With r2SCAN+rVV10, we obtain for BaAuN (space group C2/m) a quadrupole coupling size (Au) of 246 MHz and a highest NQR line (Au) of 124 MHz.
With r2SCAN, we obtain for GdCo5 (space group P6/mmm) a resistivity times mean free path along worst axis of 12.1 ×10⁻¹⁶ Ω m² and a spin polarisation of current of 37 %.
Calculations on La₃CuGeSe₇ (space group P6₃) (cell and ions relaxed in r2SCAN+rVV10) with G0W0@r2SCAN, plus r2SCAN's shift by spin-orbit coupling yield a computed band gap of 2.30 eV. Experiment gives it a band gap of 2.0 eV (hexagonal, approximate value).
Calculations on perovskite BaUS₃ with r2SCAN+rVV10 yield a magnetic moment of 0.40 μB/atom.
Calculations on Cu₂MgMnS₄ (space group I4̄2m) with r2SCAN with spin–orbit coupling yield a magnetic anisotropy constant of 0.082 MJ/m³, a magnetic anisotropy energy of 0.079 meV per magnetic atom, a magnetic anisotropy field of 0.90 T, a magnetic hardness parameter of 1.41 and a bound on the energy product of 10 kJ/m³.
With r2SCAN with spin–orbit coupling, we obtain for Ti₆CrBi₂ (space group P6̄2m) a magnetic anisotropy constant of 0.036 MJ/m³ and a magnetic anisotropy energy of 0.038 meV per magnetic atom.
With r2SCAN with HSE06 band edges, we obtain for As at the Nb position in ferroelectric lithium niobate (space group R3c) (growth conditions giving the lowest defect formation energy) a formation energy with Fermi level in mid gap of 1.46 eV.
Calculations on Cs₂PdAuBr₆ (space group I4/mmm) with r2SCAN+rVV10 yield a field gradient Vzz (Au) of 3.35 ×10²¹ V/m² and a field gradient's asymmetry (Au) of 0.00.
Calculations on LiCl₂ (space group P1̄) with r2SCAN+rVV10 shifted to the HSE06 gap yield a Abbe number of 21.
Calculations on Cs₃KHg₂Cl₈ (space group P3̄m1) with r2SCAN+rVV10 yield a field gradient Vzz (Hg) of -20.8 ×10²¹ V/m² and a field gradient's asymmetry (Hg) of 0.00.
With r2SCAN with HSE06 band edges, we obtain for Nb at the W position in Ba₃SrZn₂W₂O₁₂ (space group R3m) (3a site, fractional coordinates 0, 0, 0.38, growth limit where the defect forms most readily) (remark: further charges may be stable) a formation energy with Fermi level in mid gap of 0.15 eV.
Calculations on LaMgPtAu (space group R3m) with r2SCAN yield a quadrupole coupling size (Au) of 242 MHz and a highest NQR line (Au) of 121 MHz.